Simulation summary

When Sb-121 Mossbauer data on Ba$_2$Pt$_4$GaSb$_3$ [P-4m2, no. 115] is calculated with DFT (r2SCAN), the average isomer shift relative to InSb is 1.12 mm/s.
When Sb-121 Mossbauer data on BaSrMgSb$_2$ [Cmc2$_1$, no. 36] is calculated with r²SCAN+rVV10, the average isomer shift relative to InSb is 1.31 mm/s.
We ran DFT (r2SCAN) on Sb-121 Mossbauer data on Zr$_3$PdSb$_7$ [Pnma, no. 62] and found that its average isomer shift relative to InSb is -0.24 mm/s.
We ran DFT (r2SCAN) on the 121Sb Mössbauer spectrum of Ba2Rh4SnSb3 [P-4m2] and found that its average isomer shift relative to InSb is 1.29 mm/s.
When Sb-121 Mossbauer data on NaSr$_4$Sb$_3$O$_{12}$ [P2$_1$/c, no. 14] is calculated with DFT (r2SCAN), the average isomer shift relative to InSb is 7.10 mm/s.
We ran DFT (r2SCAN) on the 121Sb Mössbauer spectrum of ZrTi3C2Sb2 [P3m1] and found that its average isomer shift relative to InSb is -0.02 mm/s.
When Sb-121 Mossbauer data on Y$_6$BiSb$_3$Se$_2$ [C2/m, no. 12] is calculated with r²SCAN+rVV10, the average isomer shift relative to InSb is 1.64 mm/s.
When the 121Sb Mössbauer spectrum of SnSb3As [Cc] is calculated with r²SCAN+rVV10, the average isomer shift relative to InSb is -2.60 mm/s.